Simulation summary

ordered Hf0.5Zr0.5O2 (Pc, no. 7), Ta_Hf–Sr_Hf center, alloy with ordered site occupancies, energetically preferred defect structure taken separately for each charge | HSE (remark: the supercell may bias an open shell's anisotropy; not checked against measurements) | variation in defect formation energy with Fermi level at the top of the valence band, charge state -2, isotropic volume change of -1.5%: 274 meV | variation in defect formation energy with Fermi level at the top of the valence band, charge state -2, isotropic volume change of +1.5%: -260 meV | formation energy at -2% (001) biaxial strain relative to the unstrained crystal, charge state -2, Fermi level at the valence band maximum: 403 meV | formation energy at +2% (001) biaxial strain relative to the unstrained crystal, charge state -2, Fermi level at the valence band maximum: -420 meV | formation energy change ΔE_form at the VBM for defect charge -2 (uniaxial stress ∥ [100], -1% strain): 13 meV | formation energy change ΔE_form at the VBM for defect charge -2 (uniaxial stress ∥ [100], +1% strain): -18 meV
amorphous In-Zn-O with In:Zn = 1:3, In atom (bonded to 5 O; 3.48 Å from the defect) at an O vacancy holding one H (charge -1; as H on metal; the missing O was bonded to 1 In and 3 Zn; nearest metals Zn at 1.5 Å, Zn at 1.9 Å, In at 2.2 Å, Zn at 2.7 Å and Zn at 2.9 Å) | HSE06 on r2SCAN geometries (remark: such values missed their lab check, which had only other elements; a learned potential made the glass; it may ionize in a larger cell; metals trap two of the electrons, and in HSE06 such forms are almost never as stable as charge +1) | ¹¹⁵In nuclear quadrupole coupling constant (C_Q): 162 MHz